First-principles data

BEEF-vdW on rev-vdW-DF2 geometries run on bare Ag(111), ordered monolayer of the alkyne C8H6 (R-C≡CH → RCC* + ½ H2, R = phenyl), 4.63 molecules per nm², 2 per cell (remark: this kind of calculation missed its lab check; such changes were mostly too negative) finished: change in work function on coating = -1.32 eV
r²SCAN ΔSCF on r²SCAN+rVV10 geometries run on W(110) (clean surface), Mg atom (bonded to 2 C, and to 4 W of the surface) of intact adsorbed MgCp2, adsorbed at a surface density of 0.88 × 10¹⁴ per cm² (remark: its lab check passed, but had no case like this; partly dissociated, with a bond stretched by over 18%; its calibration, in a metal, may not carry over) finished: core-level Mg 2p3/2 binding energy (from the Fermi level, calibrated to one measured line) = 49.78 eV
LAK ΔSCF on r²SCAN geometries run on glassy In2O3, In atom (with a share of the trapped electrons; neighbours O at 2.04, 2.07, 2.09 and 2.12 Å; nearest metal In at 3.14 Å; 5.09 Å from the defect) at interstitial H (charge -1; as a hydroxyl; nearest metals In at 2.5 Å, In at 2.7 Å, In at 2.9 Å, In at 2.9 Å and In at 3.1 Å) (remark: not checked against measurements; a learned potential made the glass; the structure isn't a minimum in HSE06; it may ionize in a larger cell; metals trap two of the electrons, and in HSE06 such forms are almost never as stable as charge +1; without the cell's charged background, about 0.2 eV higher per unit of positive charge) finished: core-level In 3d binding-energy shift (relative to its element's mean in the defect-free film) = -0.58 eV
DFT-r2SCAN run on B transport along the coincidence interface of Rh(111) with β-Si3N4(0001), 25:3 lattice match, 30° rotation, strains of 2% and 2% in Si3N4 (remark: this method missed its lab check; an idealized interface) finished: activation energy including any defect formation (along [-101]) = 1.40 eV, activation energy including any defect formation (along [1-21]) = 1.40 eV, activation energy in the easiest direction minus the bulk's = -0.77 eV, activation energy in the easiest direction minus the bulk's, plus the segregation energy = -1.65 eV
optB88-vdW//rev-vdW-DF2 run on atomic H adsorbed on Al-terminated RuAl(100) precovered with 16.7 H per nm², 1.07 nm² cell (remark: the same calculation in rev-vdW-DF2 missed its lab check on clean surfaces; the layer rearranges into a higher form than its reference, and a lower one may exist) finished: formation energy (against H2(g)) = -0.20 eV, change in adsorption energy from the clean surface (positive if weaker) = 0.04 eV
HSE06 ΔSCF on r²SCAN+rVV10 geometries run on a-Ta2O5 with OH coverage of 4.7 nm⁻², C atom (in C4H14N2OZr; bonded to 3 H and N; one of 4 alike) of the adsorbed product of the step O-Zr(NMe2)3* + H2O → O-Zr(NMe2)2(OH)* + HNMe2 (earlier: Zr(NMe2)4 binds at O-H and loses NMe2 as HNMe2), adsorbed at a surface density of 0.79 × 10¹⁴ per cm² (remark: its lab check passed, but had no case like this; one small patch, and a learned potential made the glass; the surface is metastable, as it has a lower form; one NMe2 had taken a further hydrogen beforehand, which the equation doesn't show; the product may have lower forms) finished: core-level C 1s binding energy (from the vacuum level of the adsorbate-free surface, calibrated to one measured line) = 290.65 eV
PBEsol on rescaled r²SCAN geometries run on hexagonal tantalum nitride (P-6m2), unsupported nanowire of diameter 1.56 nm with its axis along [2-1-10], made, 52 atoms per unit cell, composition Ta26N26 (remark: not checked against measurements) finished: excess energy over the bulk crystal (0 K) = 0.601 eV/atom, excess energy per nominal surface area (0 K) = 3.52 J/m²
B3LYP-D4/C-PCM with no outer waters run on [Ba(HO2)(OH)(H2O)6] (solvent: water), distorted square antiprismatic, singlet, ligand bound by 1 OH, protonated at coordinated O; ligand, in any protonation state: peroxide finished: bond length from Ba to the ligand's OH = 2.878 Å, bond length from Ba to hydroxide = 2.619 Å, shortest bond length from Ba to water = 2.792 Å, longest bond length from Ba to water = 2.945 Å
HISS run on sphalerite-type cadmium telluride, substitutional zirconium on the cadmium site, net spin moment: 0 μB for charge +2, 1 μB for charge +1 (remark: such barriers missed their lab check, and real ones can be far lower) finished: classical capture barrier from the configuration-coordinate curves (electron capture at charge +2) = 0.45 eV, Marcus capture barrier (electron capture at charge +2) = 0.44 eV, classical capture barrier from the configuration-coordinate curves (hole capture at charge +1) = 0.28 eV, Marcus capture barrier (hole capture at charge +1) = 0.24 eV
r²SCAN+rVV10 run on hydroxyl-terminated α-Al2O3(0001), 15.3 bridging OH per nm², reaction O-H* + (O)2MoCl3* → (O)3MoCl2* + HCl (later ligand exchange; following O-H* + MoCl5 → O-MoCl4* + HCl and then O-H* + O-MoCl4* → (O)2MoCl3* + HCl; the grafted Mo is bonded to two O and one OH of the surface), A = 1.37 nm² per surface cell (remark: this method missed its lab check on barriers; a higher saddle may lie on the way) finished: activation barrier = 0.64 eV, reverse barrier (from the adsorbed products) = 0.07 eV, overall barrier (largest rise from any state to a later one, desorption included) = 1.11 eV
DD-PBE0 on HSE06 geometries run on BN (F-43m), Mg on B's site next to Si on B's site, charge +1, spin 1/2, about Cs symmetry, nucleus: B with 4 N at 1.54 to 1.56 Å, 1.54 Å from the atom with the most spin finished: isotropic ¹¹B hyperfine coupling a = -18.1 MHz, axial ¹¹B hyperfine coupling b (A∥ = a + 2b) = 1.60 MHz, quadrupole coupling eQVzz/h of ¹¹B = 0.47 MHz, net spin on the atom (in its Voronoi cell) = -0.005 electrons
LAK on r²SCAN geometries run on a-Ga-Zn-O (cation ratio Ga:Zn = 1:2), Zn atom (bonded to 4 O at 1.91 to 2.03 Å), pristine, quenched model 7 (remark: such values missed their lab check; a learned potential made the glass; the sign means little, as η is near 1) finished: quadrupole coupling C_Q of ⁶⁷Zn = 21.2 MHz
DFT-r2SCAN run on hexagonal molybdenum phosphide (P-6m2), migration of the tantalum interstitial (remark: not checked against measurements) finished: migration barrier (within the (001) plane) = 1.37 eV, upper bound on the migration barrier (in all three dimensions) = 1.81 eV, solution energy at the highest saddle (against bulk Ta) = 8.31 eV, energy of the true interstitial above the lowest form, where it takes a host atom's site = 0.49 eV, migration barrier as a true interstitial, never resting on a host atom's site = 0.88 eV
optB86b-vdW on r²SCAN geometries run on WC (P-6m2), Ta migration by the vacancy mechanism, on W's site, paired with a vacancy of W (remark: not checked against measurements) finished: solute-vacancy binding energy (positive if they attract) = 0.25 eV
DFT-HSE06 run on monoclinic IGZO (P2/m), substitutional rhodium on the gallium site, Ga and Zn ordered in rows, charge 0, spin 1, about Cs symmetry, nucleus: Rh with 5 O at 2.01 to 2.05 Å, part of the defect and with the most spin (remark: transition-metal guests' couplings missed their lab check; the orbital term is left out, and may be large) finished: principal ¹⁰³Rh hyperfine value (smallest in size) = 29.6 MHz, principal ¹⁰³Rh hyperfine value (middle in size) = 33.6 MHz, principal ¹⁰³Rh hyperfine value (largest in size) = 104 MHz, core-polarization part of the isotropic ¹⁰³Rh hyperfine coupling = 14.4 MHz
PBEsol ΔSCF on r²SCAN+rVV10 geometries run on hydroxylated monoclinic ZrO2(-111) surface (4.5 bridging OH/nm²), surface O atom (bonded to H and Zr, and to Hf of the adsorbate; 0.5 Å above the adsorbate-free surface's top heavy atom) beside intact adsorbed HfF4, adsorbed at a surface density of 0.75 × 10¹⁴ per cm² (remark: its lab check passed, but had no case like this; a bond of the surface opens) finished: core-level O 1s binding energy (from the vacuum level of the adsorbate-free surface, calibrated to one measured line) = 536.81 eV, core-level O 1s binding-energy shift (relative to the substrate's own line) = 1.98 eV
DFT-r2SCAN run on HZO (Pc), substitutional magnesium on the hafnium site complexed with a vacant oxygen site, 2Hf+1Zr-coordinated O site (mean 2.11 Å), net spin polarization 0 μB in the 0 charge state and 1 μB in the -1 charge state (remark: the host also self-traps holes; such energies were too low in their lab check) finished: vertical emission energy if radiative (hole capture at charge -1) = 2.52 eV
TASK on r²SCAN geometries run on MgZnO2 in space group Pmc2₁ with 3.12% Mo substitution on the Zn sublattice, 6.6×10²⁰ cm⁻³, ordered alloy, periodic array of neutral dopants, at the undoped r2SCAN lattice, site symmetry 1, no spin-orbit coupling (remark: not checked against measurements; another form is close in energy, and other methods may prefer it; its carriers are neither clearly free nor bound) finished: computed mean energy of the third-lowest majority-spin Mo d level in the gap (above the valence band edge) = 3.45 eV, computed bottom of the third-lowest majority-spin Mo d level in the gap (above the valence band edge) = 3.40 eV, computed top of the third-lowest majority-spin Mo d level in the gap (above the valence band edge) = 3.46 eV, filling of the third-lowest majority-spin Mo d level in the gap = 100 %, share on Mo of the third-lowest majority-spin Mo d level in the gap = 69 %
PBEsol on rescaled r²SCAN geometries run on orthorhombic nickel germanide (Pnma), (001) cleavage, MnP structure, setting with c > a > b, interlayer spacing 1.00 Å at the cut, Ge termination on both surfaces (remark: not checked against measurements) finished: relaxed work of separation (both faces together, in the 1×1 cell) = 3.34 J/m², rigid work of separation (both faces together, unrelaxed) = 3.53 J/m², peak traction (in rigid separation, estimated at r2SCAN's peak opening) = 22.7 GPa
DFT-HSE06 run on o-hafnium oxide (Pca21), oxygen interstitial, N↑ − N↓ equivalent to 0 μB at q = +2 and 1 μB at q = +1, higher-lying local minimum at q = +2 (remark: one charge is never the lowest (negative U); one vibration describes it poorly; such barriers missed their lab check, and real ones can be far lower) finished: classical capture barrier from the configuration-coordinate curves (hole capture at charge +1) = 0.52 eV
HSE06 on r²SCAN geometries run on amorphous InGaZnO_x (In/Ga/Zn molar ratio 2/1/2), O atom (bonded to 1 In and 3 Zn; 3.74 Å from the defect) at an O vacancy (charge +2; the missing O was bonded to 1 In, 1 Ga and 1 Zn; nearest metals Ga at 1.9 Å, Zn at 2.0 Å, In at 2.6 Å, Ga at 3.3 Å and Ga at 3.3 Å) (remark: such values missed their lab check; a learned potential made the glass; includes a lasting rearrangement of the glass) finished: quadrupole coupling C_Q of ¹⁷O = 2.12 MHz
DFT-PBEsol run on hydroxylated α-cristobalite SiO2(101) (single silanols, 4.9 OH/nm²), band of the O-H stretch of OH bonded to Hf and Si (one mode per cell) at the reacting site before the step Hf-O-H* + AlMe3 → Hf-O-AlMe2* + CH4 (earlier: HfCl4 binds at O-H and loses Cl as HCl, then H2O replaces the grafted group's Cl with OH, releasing HCl (three times)), in-plane cell area of 1.6 nm² (remark: such values missed their lab check in r2SCAN+rVV10) finished: harmonic wavenumber = 3541 cm-1
rev-vdW-DF2 on r²SCAN+rVV10 geometries run on LaAlO3 with an amorphous structure, reaction Al-O + NH3 → Al-NH2 + H-O of one molecule with one Al-O bond, at a 1.79 Å scissile bond chosen as representative, where the attacked aluminum has 4 O ligands and the leaving oxygen binds 2 Al and 1 La at 93° and 126° to the bond (remark: not checked against measurements; a learned potential made the glass; other bonds change too; the search is unsure in glasses with a metal; includes a lasting rearrangement of the glass) finished: energy of the molecule beside the bond before it reacts (relative to the free gas and the empty glass) = 1.03 eV
DFT-r2SCAN run on cubic cobalt disilicide (Fm-3m), (111) cleavage through a layer of substitutional N on Si sites, fluorite-type structure, 2.05 N per nm² (1 per 4 primitive surface cells), charge-neutral cell, cleaved between atomic planes 1.53 Å apart, Si-terminated on both sides (remark: r2SCAN probably overstates the clean faces' magnetism) finished: largest atomic magnetic moment (at a rigid opening of 0.45 Å) = 0.88 μB, largest atomic magnetic moment (at a rigid opening of 0.65 Å) = 0.86 μB, largest atomic magnetic moment (at a rigid opening of 0.9 Å) = 0.88 μB, largest atomic magnetic moment (at a rigid opening of 1.4 Å) = 1.18 μB, largest atomic magnetic moment (at a rigid opening of 2.2 Å) = 1.27 μB, largest atomic magnetic moment (rigidly separated, far apart) = 1.27 μB